First-principles data

1. N2O adsorbed on α-cristobalite SiO2(101) with 2.4 OSiMe3 and 2.4 OH per nm², coverage 0.61 per nm², reacted: CH3N2O (with CH3 from the surface, on Si): HSE06-D3//r²SCAN+rVV10 (remark: not checked against measurements; one of several forms of this termination; other products may be lower) reactive adsorption energy from the gas (negative if exothermic) -0.67 eV
2. 1L H-WSTe (Te-W-S, Te side down) on 1L MoSe₂ in the AbA BaB configuration, sites lettered from the bottom, anions in capitals, strained to a common lattice: optB86b-vdW (remark: not checked against measurements) valence band edge referenced to the upper vacuum level -5.960 eV, conduction-band minimum (CBM) measured from the upper-surface vacuum level -5.308 eV
3. F on O's site in amorphous Ga-Zn oxide (Ga:Zn = 2:1), charge -1, as a fluoride ion, with two electrons trapped near it, with F bonded to Ga at 1.84 Å, Zn at 2.11 Å: r²SCAN (remark: a learned potential made the glass) harmonic wavenumber of the highest localised defect vibration (host immobilised) 487 cm-1, Bader partial charge on that fluorine -0.79 e
4. N₂O on the bare p(2×2)-reconstructed Si(100) surface with buckled dimers, coverage 0.85 per nm², reacted: split into N2 (unbound) and O (on Si), 1 N-O bond opened: rev-vdW-DF2//r²SCAN+rVV10 (remark: the same calculation in r2SCAN+rVV10 missed its lab check; other products may be lower) reactive adsorption energy from the gas (negative if exothermic) -4.03 eV
5. a-InGaZnO₄ model prepared by cooling at 270 K/ps, O atom (neighbours Ga at 1.87 Å (which has 4 O), Zn at 1.99 Å (4 O), Zn at 2.07 Å (4 O), Zn at 2.15 Å (6 O)), defect-free, quenched sample 4, 1 eV broadening, energy scale calibrated to ZnO's measured peak: r²SCAN with a full core hole (remark: not checked against measurements; a learned potential made the glass) absolute height of the 1st of 2 peaks in the oxygen K-edge absorption spectrum 1.19 Mb, peak absorption cross section at the oxygen K edge (2nd peak out of 2) 1.24 Mb
6. HfO₂ in the polar orthorhombic Pca2_1 phase, (001) film at +3% biaxial strain, uniform polarization reversal with oxygen crossing the cation planes, through Pbcm: GGA-PBEsol (remark: the same calculation in r2SCAN+rVV10 missed its lab check; real films switch at far lower fields) E_c,int from the path's maximum slope, forward direction 16.6 MV/cm, intrinsic E_c from the steepest slope of the path (backward) 16.4 MV/cm
7. amorphous In2O3, In atom (bonded to 6 O; 2.60 Å from the defect) at interstitial H (charge +1; as a hydroxyl; nearest metals In at 2.5 Å, In at 2.5 Å, In at 2.6 Å, In at 2.7 Å and In at 2.8 Å): HSE06 on r²SCAN geometries (remark: such values missed their lab check, which had only other elements; a learned potential made the glass) ¹¹⁵In C_Q -189 MHz
8. amorphous ternary oxide containing indium and gallium in a mole ratio of 3 to 1, O atom (neighbours In at 2.13 Å (which has 6 O), In at 2.17 Å (6 O), In at 2.26 Å (6 O), In at 2.39 Å (5 O); 3.6 Å from the defect) at interstitial H (charge -1; as H on metal; nearest metals In at 1.9 Å, In at 2.0 Å, Ga at 3.0 Å, In at 3.1 Å and In at 3.4 Å): r²SCAN (remark: not checked against measurements; a learned potential made the glass; usually not the lowest form at this charge; includes a lasting rearrangement of the glass; without the cell's charged background, about 0.2 eV higher per unit of positive charge; with the core hole its sign may differ) initial-state O 1s core-level shift (CLS) from the mean O binding energy in the defect-free film 0.13 eV, O 1s binding energy shift in the initial-state approximation, relative to the same atom without the defect 0.54 eV
9. gaseous VBr: PBE0-D3(BJ) energy of the broken-symmetry triplet relative to the quintet 80.5 kJ/mol
10. amorphous indium gallium zinc oxide (In:Ga:Zn = 4:2:3 in atomic ratio) with interstitial oxygen, at a site where it rests at charge 0 as a peroxide ion, with O bonded to In at 2.11 Å, In at 2.29 Å, and O bonded to In at 2.17 Å, In at 2.21 Å, Fermi level at the conduction band minimum, against ½O2: HSE (remark: a learned potential made the glass; not checked against measurements, and a related check on crystals missed; a single hole may be bound too weakly; one site in one model) formation energy at charge -1 0.72 eV
11. crystalline InGaZnO₄ (R3m) at a substitutional Be doping level of 1.4×10²¹/cm³ (Zn-site fraction 11.1%), crystal with Ga and Zn in separate layers, periodic array of neutral dopants, at the undoped r2SCAN lattice, no spin-orbit coupling: LAK on r²SCAN geometries (remark: not checked against measurements) folding-corrected conduction band slope dE/dk relative to the undoped band's, at the energy one electron per dopant would fill up to 0.99, unfolded CB spectral weight at E_F assuming 1 e⁻ per dopant 98 %, site-projected CB weight on Be (at the filling level for 1 electron/dopant) 0.3 %, projected weight of the undoped conduction band on the atom to be replaced, at the level one electron per dopant would reach 0.9 %
12. lone silver atom on a free-standing one-layer 1H-MoS₂ membrane with a small pore of two neighbouring missing S columns: HSE06+rVV10 on r²SCAN+rVV10 geometries (remark: the same calculation in r2SCAN+rVV10 missed its lab check) saddle-point energy for permeation relative to the free atom -0.25 eV, energy relative to an adatom on the pristine sheet at the transition state for passing through 0.47 eV
13. Ti-Al compound TiAl (P4/mmm, no. 123), isolated [001] nanowire with a diameter of 0.45 nm, made, indices of the four-atom cell, 4 atoms per repeat, as Al2Ti2: PBEsol on rescaled r²SCAN geometries (remark: not checked against measurements) energy per atom relative to the bulk crystal at 0 K 1.907 eV/atom, effective surface energy γ_eff at 0 K (excess energy per nominal area) 2.16 J m-2
14. titanium aluminum nitride (TiAlN₂) (I4₁/amd, no. 141), interstitial oxygen (Oᵢ) diffusion, at rest O takes a site of N and pushes that atom out, in the fastest direction, within the (001) plane, under 1 bar each of H2O and H2, as if the solution stayed dilute and no compound formed: RPBE + harmonic transition-state theory on rescaled r²SCAN geometries and vibrations (remark: not checked against measurements) log10 P (permeability in atoms/m/s, T = 100 °C) -49.8, log10 P (permeability in atoms/m/s, T = 400 °C) -18.8, log10 P (permeability in atoms/m/s, T = 800 °C) -4.2
15. Ti(HCl)CpNCl adsorbed on N/Ti-terminated TiN(100): rev-vdW-DF2 (remark: some starts fell apart, so it may be short-lived) r(Cl–H) within the adsorbate 1.34 Å, r(Ti–N) within the adsorbate 1.74 Å
16. [Al(NMe2)3]2 adsorbed on hydroxylated α-Al2O3(0001), with 15.3 bridging OH per nm², coverage 0.73 per nm², intact: HSE06-D3//r²SCAN+rVV10 (remark: not checked against measurements) binding energy to the surface (negative if bound) -1.14 eV
17. polar orthorhombic (Pca21) Hf₀.₅Zr₀.₅O₂ with Cd on 6.25% of the cation sites and compensating vacancies on 3.12% of the O sites, stress-free, one quasi-random Hf15Zr15Cd2O62 cell, uniform polarization reversal with oxygen crossing the cation planes, through Pbcm: HSE06 on r²SCAN+rVV10 geometries calculated band-gap energy (at the transition state) 4.40 eV
18. (Lu, Ta):ZrO₂, antipolar orthorhombic Pbca, Lu/(all cations) = 6.25%, Ta/(all cations) = 6.25%, stress-free, one quasi-random Zr28Lu2Ta2O64 cell: DFT-LDA (remark: not checked against measurements) total energy difference with respect to the polar Pca2_1 polymorph -13.7 meV per formula unit
19. amorphous Si3N4 with 4.3 NH2 and 4.3 NH per nm², reaction Mo(cht)(CO)3 → Mo(cht)(CO)2* + CO (Mo(cht)(CO)3 = tricarbonyl(cycloheptatriene)molybdenum), 1.16 nm² cell: r²SCAN+rVV10 (remark: its edge-sharing tetrahedra may be unusually reactive; one patch of a glass that a learned potential made; the slab has a lower form) Mo-N distance of the bond formed in the reaction, in the product geometry 2.28 Å
20. pristine Mo(110), ordered monolayer of the amine C10H6F17N (R-NH2 → RNH2*, R = 1H,1H,2H,2H-perfluorodecyl), 2.38 molecules per nm², 1 per cell: optB88-vdW on rev-vdW-DF2 geometries (remark: this kind of calculation missed its lab check; such changes were mostly too negative; noisy by about 0.05 eV) WF shift vs. uncoated substrate -1.08 eV
21. the gas-phase dissociative ionization e⁻ + InBr3(CO) → InBr3⁺ + CO + 2 e⁻: CCSD(T)//ωB97X-D3(BJ) (remark: not checked against measurements) thermodynamic threshold energy at 0 K 10.56 eV
22. H⁻ formation from gaseous GeHBr₂ by electron-induced ion-pair dissociation, leaving GeBr₂⁺: ωB97M-V//ωB97X-D3(BJ) (remark: not checked against measurements) thermodynamic threshold energy at 0 K 10.19 eV
23. wurtzite ZnO (P63mc), Pd on Zn's site: r²SCAN palladium Bader net charge at a total defect charge of +1 1.12 e, palladium Bader net charge at a total defect charge of 0 0.88 e, palladium Bader net charge at a total defect charge of -1 0.47 e
24. amorphous In-Ga-Zn oxide (In:Ga:Zn = 1:2:1), H atom (neighbours Ga at 1.65 Å (which has 3 O), In at 1.84 Å (5 O); nearest O at 2.53 and 2.54 Å) at an O vacancy holding one H (charge +1; as H on metal; the missing O was bonded to 1 In and 2 Ga; nearest metals Ga at 1.8 Å, In at 1.9 Å, Ga at 2.2 Å, Ga at 3.6 Å and Ga at 3.7 Å): LAK on r²SCAN geometries (remark: such values missed their lab check, which had only other elements; a learned potential made the glass; includes a lasting rearrangement of the glass) electric quadrupole coupling constant C_Q of the ²H nucleus 0.092 MHz, asymmetry parameter η of the electric field gradient tensor 0.28
25. pair of neutral Cl and Au atoms in vacuum, lowest electronic state found, relative to the separate atoms: scalar-relativistic MP2 (remark: not checked against measurements) potential energy of interaction with the atoms 1.8 Å apart -0.524 eV, potential energy of interaction with the atoms 2 Å apart -2.563 eV
26. bare Ru(0001), bis(cyclopentadienyl)ruthenium adsorbed on a full inhibitor layer of pyridine (bound by pyridine → pyridine*; 2.5 per nm²), 1.57 nm² cell: transition-state theory on r²SCAN+rVV10 (remark: not checked against measurements; with estimated vibrations) Arrhenius activation energy E_a,des for desorption of the intact molecule, T = 250 °C 0.69 eV, log₁₀ of the Arrhenius prefactor for desorption of the intact molecule, in s⁻¹, at 250 °C 16.3, lg(k_des/s⁻¹), molecular desorption, T = 150 °C 8.0, lg(k_des/s⁻¹), molecular desorption, T = 250 °C 9.6, lg(k_des/s⁻¹), molecular desorption, T = 350 °C 10.7
27. rutile TiO2 with 4 Ga for Ti and 4 Ta for Ti in 8 formula units, lowest arrangement found, stress-free, space group P-421m, the ideal rutile cell's axes a ≤ b: PBEsol on r²SCAN+rVV10 geometries (remark: not checked against measurements) average Born effective charge of Ga along the a axis 3.37 e, bb component of the Born effective charge tensor averaged over Ga sites 3.37 e, average Born effective charge of Ga along the c axis 4.30 e, average Born effective charge of Ta along the a axis 7.06 e, bb component of the Born effective charge tensor averaged over Ta sites 7.06 e, average Born effective charge of Ta along the c axis 6.92 e
28. free-standing (211) slab of antipolar orthorhombic (Pbca) ZrO₂ with 5 cation layers, indexed on a 10.1 × 5.3 × 5.1 Å cell, at -1.5% biaxial strain, bare: r²SCAN+rVV10 (remark: not checked against measurements) in-plane stress along the 7.21 Å cell edge in the bulk crystal at the same strain (tensile positive) -6.39 GPa, in-plane normal stress of the equally strained bulk transverse to the 7.21 Å lattice vector (positive in tension) -6.51 GPa, in-plane shear stress along the 7.21 Å cell axis (absolute value, bulk reference at the same strain) 0.61 GPa, surface stress f_xx (x along the 7.21 Å cell edge, tensile > 0) 4.00 N/m, in-plane surface stress normal to the 7.21 Å lattice vector (positive = tensile) 3.93 N/m, absolute off-diagonal component of the surface stress tensor, with one axis along the 7.21 Å cell edge 0.25 N/m
29. gas-phase reaction PF2 → PF + F: PBE0-D3(BJ) R(P-F_LG) in the reactant, LG = leaving group 1.585 Å, total WMBO to the leaving ligand 0.80, relaxed force constant of the breaking bond 503 N/m, Σq_Bader over the atoms of the leaving ligand, reactant state -0.81 e, electronic dissociation energy to frozen fragments 493 kJ mol⁻¹
30. a 5-layer stack of WSe2 in AbA CaC AcA BaB AbA stacking, sites lettered from the bottom, anions in capitals: HSE06 on r²SCAN+rVV10 geometries (remark: not checked against measurements) vacuum-aligned CBM at fractional position 0.53 along Γ→K (top-side vacuum reference) -3.587 eV, proportion of the conduction-band-edge state localised in layer 1 from the bottom 4 %, proportion of the conduction-band-edge state localised in layer 2 from the bottom 17 %, proportion of the conduction-band-edge state localised in layer 3 from the bottom 28 %, proportion of the conduction-band-edge state localised in layer 4 from the bottom 34 %, proportion of the conduction-band-edge state localised in layer 5 from the bottom 17 %
31. the reaction Si2H6* + Cl* → SiH3SiH2* + HCl* on Rh(111) precovered with 4.0 Cl per nm², 1.01 nm² cell: RPBE//rev-vdW-DF2 (remark: not checked against measurements; it may split as it lands; an adsorbed state may be short-lived; a bond is so stretched that an adsorbate may be little more than its pieces) energy of reaction with all species adsorbed separately -1.75 eV
32. hydrogen interstitial (H_i) in the vicinity of the bixbyite In₂O₃(001)–amorphous Al₂O₃ interface, 7.3 Å into the bixbyite In2O3 from interface 1, bonded to 1 O at charge +1, bonded to 2 In at charge -1, Fermi level at the VBM of bixbyite In2O3, against H2 molecules: r²SCAN (remark: one site in one model; its depth differs with its charge; not checked against measurements) formation energy of the defect with charge q = +1 -1.98 eV